With rev-vdW-DF2, we obtain for the reaction CCCHO* → HCO* + C2* on Ir(100) a C–C distance at the transition state (breaking bond) of 2.14 Å, a ν‡ (magnitude of the imaginary frequency, fixed slab) of 236 1/cm, a net adsorbate charge at the transition state from Bader analysis of -0.83 e and a ZPE correction to Ea,fwd of -0.05 eV. Calculations on the elementary step CHCN* → CH* + CN* over Al/Cu-terminated η2-CuAl(001) with lattice axes ordered b < c < a with rev-vdW-DF2 yield a C–C distance at the transition state (breaking bond) of 2.29 Å, a ν‡ (magnitude of the imaginary frequency, fixed slab) of 350 1/cm, a net adsorbate charge at the transition state from Bader analysis of -2.12 e and a ZPE correction to Ea,fwd of -0.10 eV. Calculations on the reaction cyclo[CCCCHCHCH]* → CCHCHCHCC* on Si-terminated tetragonal WSi2(112) precovered with 14.5 Si per nm² (1.24 nm² cell) with rev-vdW-DF2 (remark: the surface itself rearranges; the layer rearranges into a lower form than its reference; the search may have missed a lower arrangement of the layer) yield a C–C distance at the transition state (breaking bond) of 2.02 Å, a ν‡ (magnitude of the imaginary frequency, fixed slab) of 283 1/cm, a net adsorbate charge at the transition state from Bader analysis of -3.00 e and a ZPE correction to Ea,fwd of -0.10 eV. Calculations on the reaction CH2C* → CH2* + C* on theta-CuAl2(101) with mixed Al/Cu termination with rev-vdW-DF2 yield a C–C distance at the transition state (breaking bond) of 2.44 Å, a ν‡ (magnitude of the imaginary frequency, fixed slab) of 366 1/cm, a net adsorbate charge at the transition state from Bader analysis of -3.02 e and a ZPE correction to Ea,fwd of -0.11 eV. With rev-vdW-DF2, we obtain for CCCHCCC* → CCHCC* + C2* on the Al/Ir-terminated IrAl(110) surface with 15.6 preadsorbed Al atoms/nm² (surface cell area 1.02 nm²) (remark: the barrier may be too high, as the path starts above the reactants' lowest state) a C–C distance at the transition state (breaking bond) of 2.04 Å, a ν‡ (magnitude of the imaginary frequency, fixed slab) of 342 1/cm and a ZPE correction to Ea,fwd of -0.09 eV. With rev-vdW-DF2, we obtain for the elementary step CH2CH* + * → CH2* + CH* on Al-terminated Ni2Al3(10-11) a C–C distance at the transition state (breaking bond) of 2.40 Å, a ν‡ (magnitude of the imaginary frequency, fixed slab) of 317 1/cm, a net adsorbate charge at the transition state from Bader analysis of -2.69 e and a ZPE correction to Ea,fwd of -0.09 eV. Calculations on the CHCCHCHC* fragmentation step giving CCHCHC* + CH* on an Pt(111) slab with rev-vdW-DF2 (remark: the saddle has no imaginary mode on a rigid slab) yield a C–C distance at the transition state (breaking bond) of 1.92 Å, a net adsorbate charge at the transition state from Bader analysis of -0.41 e and a ZPE correction to Ea,fwd of -0.08 eV.